First-principles data

## Cu3FeRh4O9 (P-6m2)
r2SCAN+U+rVV10 results
remark: the magnetic order is undecided
magnetization M: 0.10 μB/atom

## intermetallic ScTi4Mn2 (I4/mmm)
DFT (r2SCAN) results
magnetization M: 0.00 μB/atom

## Au4MoO4 (P2/c)
DFT (r2SCAN) results
magnetization M: 0.00 μB/atom

## intermetallic ZrFeCo4Al2 (P4/mmm)
DFT (r2SCAN) results
remark: the magnetic order is undecided
magnetization M: 0.75 μB/atom

## chromium germanide CrGe4 (C2)
DFT (r2SCAN) results
magnetization M: 0.00 μB/atom

## iron indium aluminum oxide FeIn2AlO6 (Ibca)
r2SCAN+U results
magnetization M: 0.00 μB/atom

## lutetium telluride LuTe2 (C2/m)
DFT (r2SCAN) results
magnetization M: 0.00 μB/atom

## Mg2Si3Te6S2 (C2)
r2SCAN+rVV10 results
magnetization M: 0.00 μB/atom

## MnFeIn2O6 (Pnma)
r2SCAN+U results
magnetization M: 0.00 μB/atom

## titanium tungsten oxide TiWO4 (C2/m)
DFT (r2SCAN) results
magnetization M: 0.00 μB/atom

## intermetallic La3Zr5Ta2 (P4/mmm)
DFT (r2SCAN) results
magnetization M: 0.00 μB/atom

## copper tungsten oxide CuWO3 (R-3c)
DFT (r2SCAN) results
magnetization M: 0.00 μB/atom

## ZrNb2O7 (Cm)
DFT (r2SCAN) results
magnetization M: 0.00 μB/atom

## ordered Mg0.25Cd0.75S (I-42m)
DFT (r2SCAN) results
magnetization M: 0.00 μB/atom

## copper mercury sulfide CuHgS4 (P-4)
r2SCAN+rVV10 results
magnetization M: 0.00 μB/atom

## SrZrO3 (R-3)
DFT (r2SCAN) results
magnetization M: 0.00 μB/atom